Crystal & System & Functional & Remark & ν$_{res}$, lowest resonant scattering frequency of phonons, sharp or broad, from phase shifts [THz] \\
\hline
3C-carborundum & substitutional Ge impurity at the C site (Ge$_{\mathrm{C}}$), charge-neutral & PBEsol (partly with r2SCAN force constants) + T-matrix & not checked against measurements & 4.9 \\
monoclinic gallia & As interstitial (As$_{\mathrm{i}}$), q = +5 & PBEsol (partly with r2SCAN force constants) + T-matrix & not checked against measurements; the defect's scattering is probably a little low; a charged defect's resonance can depend on the cell's size & 2.1 \\